{"compound": "monoclinic gallium(III) oxide", "system": "(Be_Ga–Fe_Ga) defect complex, charge -1, spin 5/2, on the Ga site with 4 O at a mean 1.84 Å and the Ga site with 6 O at a mean 2.00 Å, about C1 symmetry, nucleus: O with 3 Ga at 1.86 to 2.08 Å and 1 Fe at 2.07 Å, 2.07 Å from the atom with the most spin", "method": "DD-PBE0 on HSE06 geometries", "isotropic ¹⁷O hyperfine constant A_iso [MHz]": -9.82, "anisotropic ¹⁷O hyperfine coupling constant b (A∥ = a + 2b) [MHz]": -2.77, "¹⁷O NQCC [MHz]": -2.58, "spin-up minus spin-down electron count in the atom's Voronoi cell [electrons]": 0.079}
{"compound": "α-aluminum oxide", "system": "point defect Mo_Al, charge +2, spin 1/2, about C1 symmetry, nucleus: O with 3 Al at 1.89 to 2.06 Å and 1 Mo at 1.90 Å, 1.9 Å from the atom with the most spin", "method": "HSE", "isotropic ¹⁷O hyperfine constant A_iso [MHz]": -1.85, "anisotropic ¹⁷O hyperfine coupling constant b (A∥ = a + 2b) [MHz]": -10.6, "¹⁷O NQCC [MHz]": -2.01, "EFG asymmetry parameter η": 0.77, "spin-up minus spin-down electron count in the atom's Voronoi cell [electrons]": 0.059, "l = 1 component of the spin population in the atom's PAW sphere [electrons]": 0.029}
{"compound": "MgO", "space_group": "Fm-3m", "system": "Al on Mg's site next to a vacancy of Mg, charge +1, spin 1, about C2v symmetry, nucleus: O with 6 Mg at 2.08 to 2.14 Å, 2.95 Å from the atom with the most spin, mean of 4 alike", "method": "r2SCAN on HSE06 geometries", "remark": "in a test radical the isotropic part was over 25% off the all-electron value", "isotropic ¹⁷O hyperfine constant A_iso [MHz]": -1.78, "anisotropic ¹⁷O hyperfine coupling constant b (A∥ = a + 2b) [MHz]": -2.87}
{"compound": "o-hafnia", "space_group": "Pca2_1, #29", "system": "(Y_Hf–Zr_Hf) defect complex, charge 0, spin 1/2, about C1 symmetry, nucleus: O with 2 Hf at 2.02 to 2.13 Å and 1 Y at 2.43 Å, 2.35 Å from the atom with the most spin", "method": "r2SCAN on HSE06 geometries", "remark": "the electron may be partly the host's own; in a test radical the isotropic part was over 25% off the all-electron value", "isotropic ¹⁷O hyperfine constant A_iso [MHz]": -55.0, "anisotropic ¹⁷O hyperfine coupling constant b (A∥ = a + 2b) [MHz]": -55.9}